Q: What does LAK on r2SCAN geometries give for an O atom (bonded to 2 In and 1 Ga; 3.29 Å from the defect) at interstitial H (charge -1; as a hydroxyl; nearest metals Ga at 2.4 Å, Ga at 2.4 Å, In at 2.6 Å, In at 2.7 Å and In at 2.9 Å) in amorphous InGaZnO4 (cooled at 3 K/ps) (remark: such values missed their lab check; a learned potential made the glass; metals trap two of the electrons, and in HSE06 such forms are almost never as stable as charge +1)?
A: The quadrupole coupling C_Q of ¹⁷O is 5.16 MHz.